DFT results

1L PdS2/WSi2(110) by r²SCAN+rVV10 (remark: the sheet didn't stay whole) → unrelaxed work of adhesion 1.732 J m-2, vertical distance between the monolayer and the surface 2.272 Å, contact work function 4.302 eV, vacuum level with the sheet relative to that without it 0.785 eV
Pnnm RuSb2(110) on P21/m ZrS3(001) by r²SCAN+rVV10 → work of separation 0.32 J m-2, shortest interatomic distance across the interface 3.13 Å, interface dipole potential step ΔV -0.55 eV